Simulation summary

Task: estimate the r2SCAN result for a freestanding sheet of HfSn2Te3S2Se (remark: doubtful: it includes the strain energy of another functional's geometry).
Answer: energy of mixing from HfSn2S5Se and HfSn2Te5Se as such sheets 23.32 meV/atom